Calculated properties

Calculations on the Ir(MeCp)(cod)–purge–O₂–purge–CH₃OH–purge cycle for thermal ALD of Ir on Ir(111) (doses: 10 Pa for 2 s then 100 Pa for 10 s then 100 Pa for 10 s, with 5 s purges, cod: 1,5-cyclooctadiene) with a mean-field microkinetic model on r2SCAN+rVV10//rev-vdW-DF2 (worse than guessing on published processes) (remark: this model missed its lab check; the model has no sink for the precursor's carbon, so any that stays limits growth; self-limited growth) yield a net Ir growth per cycle (300 °C) of 0.16 atoms/nm².